First-principles data

HSE06 gives Auᵢ in GaN (charge 0, spin 1/2, about C1 symmetry, nucleus: N with 4 Ga at 1.91 to 1.97 Å, 1.91 Å from the atom with the most spin) a ¹⁴N isotropic hyperfine coupling constant of 31.4 MHz, a ¹⁴N anisotropic hyperfine constant b (A∥ = a + 2b) of 4.33 MHz, a ¹⁴N nuclear quadrupole coupling constant of -1.14 MHz, an asymmetry of the EFG tensor of 0.74, a spin-up minus spin-down electron count in the atom's Voronoi cell of 0.086 electrons and a s-projected spin magnetization within the atom's PAW sphere of 0.011 electrons.

DD-PBE0 on HSE06 geometries gives Ga_Al-Nᵢ in AlN (charge +1, spin 1, about Cs symmetry, nucleus: N with 1 N at 1.27 Å, 1 Al at 1.90 Å and 1 Ga at 1.96 Å, part of the defect and with the most spin) a ¹⁴N isotropic hyperfine coupling constant of 10.6 MHz, a ¹⁴N anisotropic hyperfine constant b (A∥ = a + 2b) of 13.1 MHz, a ¹⁴N nuclear quadrupole coupling constant of -1.18 MHz and a spin-up minus spin-down electron count in the atom's Voronoi cell of 0.850 electrons.

PBEsol on HSE06 geometries predicts that C_N-Mg_B in hexagonal BN (at the measured lattice, charge +1, spin 1/2, about Cs symmetry, nucleus: N with 3 B at 1.44 to 1.45 Å, 2.45 Å from the atom with the most spin, mean of 2 alike, the higher in isotropic coupling's size of 2 such) has a ¹⁴N isotropic hyperfine coupling constant of 4.71 MHz, a ¹⁴N anisotropic hyperfine constant b (A∥ = a + 2b) of 2.11 MHz, a ¹⁴N nuclear quadrupole coupling constant of 0.29 MHz and a spin-up minus spin-down electron count in the atom's Voronoi cell of 0.037 electrons.